formula	symmetry	case	theory	remark	substitutional energy [eV]
Ta-Ir-Co-Al compound TaIrCoAl	P4mm, no. 99	titanium substitutional on tantalum (Ti(Ta)), 1 out of 8	PET-OMat-S (machine-learned potential)	-	-0.4
Ag2Te2Se	P-1, no. 2	chlorine substitutional on tellurium (Cl(Te)), 1 out of 14	DFT-HSE06	doubtful: it includes the strain energy of another functional's geometry	-1.0
Cs2LiAlCl6	Fm-3m	Cd substituting for Al, 1 in 4	mBEEF	doubtful: it includes the strain energy of another functional's geometry	3.4
SnSi7 (tin silicide)	Pmm2, no. 25	aluminum substitutional on silicon (Al(Si)) (site 4 of 7), 1 out of 28	DFT-HSE06	doubtful: it includes the strain energy of another functional's geometry	0.5
CaRh2GaGe (calcium rhodium gallium germanide)	I4mm, no. 107	cadmium substitutional on gallium (Cd(Ga)), 1 out of 5	N12	-	1.7
Ta2Co	I4/mcm	Nb substituting for Ta, 1 in 16	DFT-HSE06	-	0.1
Ta-Nb-Mn compound Ta2Nb2Mn	I4/mmm, no. 139	scandium substitutional on tantalum (Sc(Ta)), 1 out of 10	PET-OMAD-S (machine-learned potential)	-	0.6
Ge5Si	P21, no. 4	tin substitutional on germanium (Sn(Ge)) (site 2 of 5), 1 out of 20	DFT-r2SCAN	-	0.4